First-principles data

AlYSe3 (R32); DFT-PBEsol; mean atomic volume 24.2 Å³/atom
Zn2GaNi (P4/mmm); PET-OMat-S (machine-learned potential); mean atomic volume 14.5 Å³/atom
Al3InN4 (Pm-3m); DFT (LDA); mean atomic volume 9.4 Å³/atom
NbTi3ZrN5 (I4mm), -3% biaxial strain parallel to (001); PET-OMat-S (machine-learned potential); mean atomic volume 10.1 Å³/atom
AlScN2 (R-3m); PW91; mean atomic volume 10.0 Å³/atom
Al3B5As8 (Cm), -2% biaxial strain parallel to (010); PET-MAD-S 1.6 (machine-learned potential); mean atomic volume 16.8 Å³/atom
TiHfS4 (P-4m2); PET-OMat-S (machine-learned potential); mean atomic volume 19.5 Å³/atom
Pt2GeSi (Pmc2_1), +1.5% [010] uniaxial strain; DFT (LDA); mean atomic volume 15.3 Å³/atom
Cu3Ba3SiGe2 (R32); SevenNet-0 (machine-learned potential); mean atomic volume 26.6 Å³/atom
CoPtRuMn (P4mm); DFT-PBE (remark: not the ground state); mean atomic volume 13.4 Å³/atom
Ni6PtFe (Pmm2), -1.5% biaxial strain parallel to (001); EAM (force field); mean atomic volume 10.9 Å³/atom
W2HfO6 (C2); DFT-PBEsol; mean atomic volume 13.7 Å³/atom
Sn5STe4 (I4/mmm); PET-MAD-S 1.6 (machine-learned potential); mean atomic volume 31.1 Å³/atom
PdNiIn3 (P3m1), -0.75% uniaxial strain along [11-20]; MACE-MPA-0 (machine-learned potential); mean atomic volume 19.4 Å³/atom
Sn2Ni3La (P6/mmm); DFT-PBE; mean atomic volume 18.9 Å³/atom
NiZnC2O6 (R-3); DFT-PBE; mean atomic volume 9.5 Å³/atom